Calculated properties

Task: estimate the r²SCAN result for NaSbO2 [C2/c].
Answer: crystal density 4.40 g cm⁻³, energy relative to competing phases 21 meV atom⁻¹ and atomization energy per atom 3.92 eV atom⁻¹

Task: estimate the HSE06 result for Gd3Lu5Sc2H10O10 [P-4m2].
Answer: magnetization M 0.00 μB/atom

Task: estimate the r2SCAN+rVV10 result for YLa$_2$Sr$_2$BaTe$_6$ [P$\bar{3}$m1].
Answer: crystal density 5.69 g cm⁻³, energy relative to competing phases 30 meV atom⁻¹, atomization energy per atom 4.71 eV atom⁻¹ and DOS at the Fermi level 0.35 per eV per atom

Task: estimate the HSE06 result for TaCoSr$_2$O$_6$ [Fm$\bar{3}$m].
Answer: calculated bandgap 3.99 eV

Task: estimate the r2SCAN+rVV10 result for ordered Cs$_{0.125}$K$_{0.875}$Si [P4$_1$22].
Answer: volume per atom 30.2 A^3/atom

Q: What does spin-polarised G0W0 from r2SCAN (with r2SCAN+U's spin-orbit coupling added) give for MnZnF$_6$ [R$\bar{3}$] (start: r²SCAN)?
A: The spin–orbit-corrected G₀W₀(r²SCAN) bandgap is 5.60 eV, the CBM exchange splitting Δ$_{ex}$ (G₀W₀/r²SCAN + SOC) is 0.35 eV and the onset of unoccupied d states measured from the conduction band bottom (G0W0+SOC, r2SCAN starting point) is 0.00 eV.

Task: estimate the r²SCAN result for MgAc$_2$GeO$_6$(31$\bar{1}$) surface [C2/m].
Answer: E$_{surf}$ 1.35 J/m²

Task: estimate the r²SCAN result for Ti$_2$ZrO$_6$ [Cmc2$_1$].
Answer: bulk modulus K 129 GPa

Task: estimate the r2SCAN+rVV10 result for Sn$_2$LiNaN$_2$ [Cm].
Answer: volume per atom 16.4 A^3/atom

Task: estimate the r²SCAN result for MgVO2 [P2/c].
Answer: magnetization M 0.00 μB/atom

Q: What does r2SCAN+U+rVV10 give for Sr$_3$CuO$_6$ [P2$_1$/c]?
A: The enthalpy of formation is -2.10 eV atom⁻¹.

Task: estimate the r2SCAN, against HSE06's band edges result for interstitial H in AgCuZnSiTe4 [I-4].
Answer: E$_C$ − E$_D$ 1.06 eV, E$_A$ − E$_V$ 0.53 eV, deepest defect level measured from the nearest band edge 0.53 eV and ΔE$_{form}$(H_i, q = +1) at the VBM 1.29 eV

Q: What does r²SCAN give for Ti3Tc2Cd [P4/mmm]?
A: The crystal density is 7.75 g cm⁻³, the energy relative to competing phases is -29 meV atom⁻¹, the atomization energy per atom is 5.03 eV atom⁻¹ and the DOS at the Fermi level is 0.68 per eV per atom.

Task: estimate the HSE06 result for NiTi$_7$V$_7$O$_{28}$P [P1].
Answer: calculated bandgap 2.80 eV

Task: estimate the r²SCAN result for the (111) surface of Tl3PaF8 [Pm-3m].
Answer: E$_{surf}$ 0.14 J/m²

Task: estimate the r²SCAN result for Cs11La13N2Se18S5 [Pm].
Answer: volume per atom 34.3 A^3/atom